compound  symmetry  system  method  remark  result
monoclinic NbTe2  C2/m  Mg substituting for Nb (site 2 of 2), 1 in 9  r2SCAN+D3(BJ)-ATM  doubtful: it includes the strain energy of another functional's geometry  substitution energy 1.0 eV
monoclinic In2GaAlAs4  #6  P_{As} defect (next to 1 Ga and 3 In), 1 in 16  DFT (r2SCAN)  -  lattice constant a 6.841 Å; lattice constant b 4.142 Å; lattice constant c 7.173 Å; mean distance from the doped site to its 4 nearest neighbours 2.491 Å; change in volume per atom -0.670 %
Ti9ZnIn2  P4/mmm  neutral Zn-on-Ti antisite (site 2 of 4), 24-atom cell, from the pure elements  PET-OMAD-S (machine-learned potential)  -  defect formation energy 0.1 eV
tetragonal TiIr2Ga  #139  B_{i}⁰ defect, 32-atom cell  DFT (r2SCAN)  -  largest shift of a host atom 0.412 Å